Task: estimate the r2SCAN on HSE06 geometries result for a defect pair of vanadium replacing silicon and a native carbon interstitial in 4H-carborundum (4H polytype, charge +2, spin 1/2, on the quasi-cubic site of Si, about Cs symmetry, nucleus: V with 5 C at 1.78 to 2.13 Å and 3 Si at 2.47 to 2.56 Å, part of the defect and with the most spin) (remark: not checked against measurements).
Answer: ⁵¹V quadrupolar coupling constant -9.90 MHz

Task: estimate the DD-PBE0 on HSE06 geometries result for vanadium replacing silicon in disilicon dinitride oxide (Cmc21) (charge -1, spin 1, about C1 symmetry, nucleus: V with 1 O at 1.81 Å and 3 N at 1.92 to 1.95 Å, part of the defect and with the most spin) (remark: not checked against measurements).
Answer: ⁵¹V quadrupolar coupling constant 1.26 MHz